DFT results

r²SCAN+rVV10 run on orthorhombic barium zinc oxysulfide (BaZnOS) (space group Cmcm, #63) finished: cohesive energy = 4.55 eV atom⁻¹
r²SCAN+rVV10 run on cubic zirconium dodecaboride (ZrB12) (space group Fm-3m, #225) finished: cohesive energy = 6.51 eV atom⁻¹